Simulation summary

AlCuF5 (Immm, orthorhombic) by DFT-r2SCAN => effective mass of electrons 14.00 m₀